Simulation summary

When interstitial selenium (Se<sub>i</sub>) diffusion in LaY<sub>3</sub>Se<sub>6</sub> (space group P2<sub>1</sub>/m) (path: the easiest) is calculated with r²SCAN+rVV10 on a learned potential's paths, the activation barrier for hopping is 0.47 eV. When Co migration by the interstitial mechanism in CaF2 (fluorite-type, charge +1, unpaired electrons: 2) is calculated with RPA+ on r²SCAN's orbitals (remark: this method missed its lab check), the ΔE<sub>m</sub> for three-dimensional migration is 1.83 eV. We ran RPA+ on r²SCAN's orbitals on Ni migration by the interstitial mechanism in Si2N2O (orthorhombic, charge +1, unpaired electrons: 1) (remark: this method missed its lab check) and found that its migration energy along the [0 0 1] direction is 0.15 eV. When interstitial copper (Cu<sub>i</sub>) diffusion in polar orthorhombic hafnium oxide (charge state +1) is calculated with DFT (r2SCAN) (remark: this method missed its lab check), the migration energy along the [0 0 1] direction is 1.09 eV. When interstitial tin (Sn<sub>i</sub>) diffusion in α-quartz germanium dioxide (charge state +4) is calculated with hybrid DFT (HSE06) (remark: r2SCAN's barrier changed by -0.35 eV from the smaller supercell to the larger, so it may not be converged in the cell's size), the migration energy along [0 0 1] is 0.79 eV. When diffusion of the C<sub>N</sub>-v<sub>N</sub> complex in AlN (aluminum nitride) (charge state 0) is calculated with RPA+ on HSE06's orbitals (remark: this method missed its lab check), the E<sub>mig</sub> (within the (0 0 1) plane) is 5.09 eV. When interstitial copper (Cu<sub>i</sub>) diffusion in Si (silicon) (charge state 0, unpaired electrons: 1) is calculated with hybrid DFT (HSE06) (remark: At the lowest form or the saddle a carrier is only weakly bound, and spreads over much of the supercell), the ΔE<sub>m</sub> for three-dimensional migration is 0.24 eV. When interstitial helium (He<sub>i</sub>) diffusion in GaSb (gallium antimonide) (charge state 0) is calculated with hybrid DFT (HSE06), the ΔE<sub>m</sub> for 3D migration is 0.55 eV. We ran CCSD(T) embedded in RPA+ on Fe migration by the interstitial mechanism in SiC (3C, charge +2) (remark: At the highest saddle the closed shell isn't the lowest electronic state; If the spin changes on the way, to 4 unpaired electrons, the barrier in r2SCAN could be as low as 2.76 eV; If the spin changes on the way, to 4 unpaired electrons, the barrier in HSE06 could be as low as 2.55 eV; If the spin changes on the way, to 2 unpaired electrons, the barrier in r2SCAN in the smaller cell could be as low as 2.86 eV; this method missed its lab check) and found that its ΔE<sub>m</sub> for three-dimensional migration is 3.44 eV. When diffusion of the Cl<sub>O</sub>-v<sub>O</sub> complex in β-gallium oxide (charge state +3) is calculated with DFT (r2SCAN) (remark: The guest and the vacancy have formal charges of one sign, so they may repel, and be kept together only by the definition), the migration energy along [0 1 0] is 1.92 eV, the highest transition state energy for dopant hopping is 1.36 eV, the diffusion barrier in the (1 0 0) plane (upper limit) is 2.27 eV and the upper-bound estimate of the three-dimensional migration energy barrier is 3.07 eV. We ran RPA+ on r²SCAN's orbitals on interstitial palladium (Pd<sub>i</sub>) diffusion in zinc-blende boron nitride (charge state +2, unpaired electrons: 2) (remark: If the spin changes on the way, to 0 unpaired electrons, the barrier in r2SCAN could be as low as 2.29 eV; In HSE06 the form with 0 unpaired electrons is 0.10 eV lower, and its own barrier is 2.36 eV; The program warned of lost_moment; this method missed its lab check) and found that its ΔE<sub>m</sub> for three-dimensional migration is 2.23 eV. When diffusion of the N<sub>O</sub>-v<sub>O</sub> complex in rutile tin dioxide (charge state +1) is calculated with RPA+ on r²SCAN's orbitals (remark: this method missed its lab check), the migration energy along the [0 0 1] direction is 1.96 eV. When interstitial molybdenum (Mo<sub>i</sub>) diffusion in monoclinic zirconia (charge state +2, unpaired electrons: 2) is calculated with hybrid DFT (HSE06) (remark: In HSE06 the form with 0 unpaired electrons is 0.13 eV lower, and its own barrier is 3.35 eV; this method missed its lab check), the migration energy along the [1 0 1] direction is 2.50 eV. When La migration by the interstitial mechanism in GaN (space group P63mc) (wurtzite, charge +3) is calculated with hybrid DFT (HSE06) (remark: In r2SCAN a form with the displaced host atom further from the guest, or the host further rearranged, lies up to 0.8 eV below the lowest compact form), the E<sub>mig</sub> within the (0 0 1) plane is 0.84 eV. We ran hybrid DFT (HSE06) on interstitial germanium (Ge<sub>i</sub>) diffusion in corundum alumina (charge state +4) (remark: this method missed its lab check) and found that its ΔE<sub>m</sub> for three-dimensional migration is 3.42 eV. We ran DFT (r2SCAN) on diffusion of the La<sub>Ti</sub>-v<sub>Ti</sub> complex in rutile titanium dioxide (charge state -5) (remark: The guest and the vacancy have formal charges of one sign, so they may repel, and be kept together only by the definition) and found that its ΔE<sub>m</sub> for 3D migration is 2.07 eV. When interstitial copper (Cu<sub>i</sub>) diffusion in zircon-type hafnium silicate (charge state +1) is calculated with hybrid DFT (HSE06), the migration energy along [0 0 1] is 0.05 eV. When interstitial fluorine (F<sub>i</sub>) diffusion in tetragonal tin monoxide (charge state -1) is calculated with DFT (r2SCAN) (remark: this method missed its lab check), the E<sub>mig</sub> (within the (0 0 1) plane) is 0.17 eV. When interstitial boron (B<sub>i</sub>) diffusion in hexagonal lanthanum oxide (charge state -1, unpaired electrons: 2) is calculated with RPA+ on r²SCAN's orbitals (remark: If the spin changes on the way, to 0 unpaired electrons, the barrier in r2SCAN could be as low as 1.32 eV; If the spin changes on the way, to 0 unpaired electrons, the barrier in HSE06 could be as low as 1.39 eV; r2SCAN's gap at that k-point is only 0.31 eV in one structure, and the RPA is unsure at small gaps; this method missed its lab check), the E<sub>mig</sub> (within the (0 0 1) plane) is 1.88 eV. We ran hybrid DFT (HSE06) on diffusion of the Ge<sub>Ga</sub>-v<sub>Ga</sub> complex in GaP (gallium phosphide) (charge state -2) (remark: this method missed its lab check) and found that its ΔE<sub>m</sub> for three-dimensional migration is 2.44 eV. When diffusion of the Cr<sub>Al</sub>-v<sub>Al</sub> complex in Al (aluminum) is calculated with DFT (r2SCAN) (remark: The lowest form has the vacancy as far from the guest as the definition allows, so they may repel, and be kept together only by the definition), the ΔE<sub>m</sub> for 3D migration is 1.40 eV, the highest transition state energy for dopant hopping is 1.40 eV, the activation energy for diffusion is 2.14 eV, the vacancy formation energy E<sub>f</sub> is 0.79 eV and the solute-vacancy binding energy (positive = attractive) is 0.05 eV. Measurements on Al (phase not stated) find an activation energy of diffusion of 253 kJ/mol (single crystal, for Cr, 859 to 923 K). When interstitial boron (B<sub>i</sub>) diffusion in MgO (magnesium oxide) (charge state +3) is calculated with DFT (r2SCAN) (remark: this method missed its lab check), the ΔE<sub>m</sub> for three-dimensional migration is 2.61 eV. We ran hybrid DFT (HSE06) on V migration by the interstitial mechanism in SiGe (ordered zinc-blende, charge +2, unpaired electrons: 3) and found that its ΔE<sub>m</sub> for three-dimensional migration is 1.45 eV. We ran DFT (r2SCAN) on interstitial phosphorus (P<sub>i</sub>) diffusion in zircon-type ZrSiO<sub>4</sub> (charge state +5) (remark: r2SCAN's barrier changed by -0.30 eV from the smaller supercell to the larger, so it may not be converged in the cell's size; In r2SCAN a form with the displaced host atom further from the guest, or the host further rearranged, lies up to 0.6 eV below the lowest compact form) and found that its migration energy along [0 0 1] is 1.52 eV and its upper-bound estimate of the three-dimensional migration energy barrier is 1.61 eV. When interstitial fluorine (F<sub>i</sub>) diffusion in AlAs (aluminum arsenide) (charge state -1) is calculated with RPA+ on r²SCAN's orbitals (remark: not checked against measurements), the ΔE<sub>m</sub> for three-dimensional migration is 1.41 eV. When interstitial tantalum (Ta<sub>i</sub>) diffusion in garnet YAG (charge state +2, unpaired electrons: 1) is calculated with hybrid DFT (HSE06) (remark: By the program's test, r2SCAN's top is a crossing of two electronic states, and not a smooth saddle), the ΔE<sub>m</sub> for 3D migration is 1.81 eV. When interstitial cobalt (Co<sub>i</sub>) diffusion in ZnTe (zinc telluride) (charge state +1, unpaired electrons: 2) is calculated with RPA+ on r²SCAN's orbitals (remark: The search reached its limit of time before it had tried every likely hop, so a lower path is likelier than usual; this method missed its lab check), the ΔE<sub>m</sub> for three-dimensional migration is 0.32 eV. We ran RPA+ on HSE06's orbitals on Ni migration by the interstitial mechanism in GaAs (zinc-blende, charge 0) and found that its ΔE<sub>m</sub> for three-dimensional migration is 0.43 eV. When W migration by the interstitial mechanism in In2O3 (bixbyite, charge +6) is calculated with RPA+ on r²SCAN's orbitals (remark: r2SCAN's barrier changed by -1.14 eV from the smaller supercell to the larger, so it may not be converged in the cell's size; In r2SCAN a form with the displaced host atom further from the guest, or the host further rearranged, lies up to 1.2 eV below the lowest compact form; this method missed its lab check), the ΔE<sub>m</sub> for three-dimensional migration is 1.97 eV. We ran r²SCAN+rVV10 on a learned potential's paths on yttrium vacancy (v<sub>Y</sub>) diffusion in diyttrium carbide electride (space group R-3m) (path: the easiest) and found that its activation barrier for hopping is 1.38 eV.